Simulation summary

| Formula | Space group | Theory | Heat of formation [eV atom⁻¹] |
|---|---|---|---|
| Al2V8Nb | C2/m | DFT (r2SCAN) | -0.10 |
| Sr2RhPdAl6 | R-3m | DFT (r2SCAN) | -0.57 |
| RbCsB2Cl8 | P-3 | r²SCAN+rVV10 | -1.62 |
| ZnNi3B | Pmma | DFT (r2SCAN) | -0.20 |
| Zn2Ba2CsF9 | R3m | DFT (r2SCAN) | -3.34 |
| PtPd2Ca4 | R-3m | DFT (r2SCAN) | -0.69 |
| Hf4AuN2S | P-6m2 | DFT (r2SCAN) | -1.43 |
| Pu3UY2N6 | C2/m | DFT (r2SCAN) | -1.74 |